{"formula": "PbSSeSn", "sg": "Pmm2, #25", "case": "neutral S vacancy, calculated in a cell of 32 atoms", "xc": "r²SCAN", "avg. 1NN radial relaxation around the defect (+ outward, − inward) [Å]": -0.135, "maximum host-atom displacement Δr_max [Å]": 0.716}
{"formula": "Ag3Cd", "sg": "P63/mmc", "case": "neutral Ag vacancy, 24-atom cell", "xc": "r²SCAN", "avg. 1NN radial relaxation around the defect (+ outward, − inward) [Å]": -0.036, "maximum host-atom displacement Δr_max [Å]": 0.115}
{"formula": "C54 TiSi2", "sg": "Fddd", "case": "neutral Ti vacancy, 36-atom cell", "xc": "GGA-PBEsol", "avg. 1NN radial relaxation around the defect (+ outward, − inward) [Å]": -0.040, "maximum host-atom displacement Δr_max [Å]": 0.127}
{"formula": "Hf2NP", "sg": "R-3m, #166", "case": "neutral Hf vacancy, calculated in a cell of 28 atoms", "xc": "GGA-PBE", "avg. 1NN radial relaxation around the defect (+ outward, − inward) [Å]": 0.127, "maximum host-atom displacement Δr_max [Å]": 0.128}